DFT (r2SCAN) predicts that double perovskite CuO6Sr2Te (absolute temperature 300 K) has a frequency below which heat is carried (50%) of 65 cm-1 and a frequency below which heat is carried (90%) of 196 cm-1.

r²SCAN+U gives CrO7P2Tl (P21/c) (absolute temperature 600 K) a frequency below which heat is carried (50%) of 111 cm-1 and a frequency below which heat is carried (90%) of 473 cm-1.

DFT (r2SCAN) predicts that CuFO3Sb (P-1) (absolute temperature 300 K) has a frequency below which heat is carried (50%) of 59 cm-1 and a frequency below which heat is carried (90%) of 188 cm-1.

DFT (r2SCAN) predicts that B2S2Se (I41md) (absolute temperature 600 K) has a frequency below which heat is carried (50%) of 63 cm-1 and a frequency below which heat is carried (90%) of 263 cm-1.

r²SCAN+rVV10 predicts that AgAuS2 (C2/m) (at 300 K) has a frequency below which heat is carried (50%) of 62 cm-1 and a frequency below which heat is carried (90%) of 222 cm-1.

DFT (r2SCAN) gives CeS3Sc (Pnma) (absolute temperature 600 K) a frequency below which heat is carried (50%) of 49 cm-1 and a frequency below which heat is carried (90%) of 232 cm-1.

DFT (r2SCAN) predicts that HfMg2O4 (C2/m) (absolute temperature 600 K) has a frequency below which heat is carried (50%) of 59 cm-1 and a frequency below which heat is carried (90%) of 326 cm-1.

DFT (r2SCAN) gives ordered Ba1.5Sr0.5Sn (Ibam) (absolute temperature 300 K) a frequency below which heat is carried (50%) of 29 cm-1 and a frequency below which heat is carried (90%) of 104 cm-1.

r²SCAN+rVV10 gives RbNdTe2 (R-3m) (at 300 K) a frequency below which heat is carried (50%) of 48 cm-1 and a frequency below which heat is carried (90%) of 90 cm-1.

r²SCAN+U predicts that AsMnO4 (P21/c) (absolute temperature 300 K) has a frequency below which heat is carried (50%) of 61 cm-1 and a frequency below which heat is carried (90%) of 278 cm-1.

r²SCAN+U gives Ba3Mn2O9Sc (P63/mmc) (absolute temperature 600 K) a frequency below which heat is carried (50%) of 55 cm-1 and a frequency below which heat is carried (90%) of 198 cm-1.

r²SCAN+U gives MnO4SnZn (P4122) (absolute temperature 300 K) a frequency below which heat is carried (50%) of 49 cm-1 and a frequency below which heat is carried (90%) of 95 cm-1.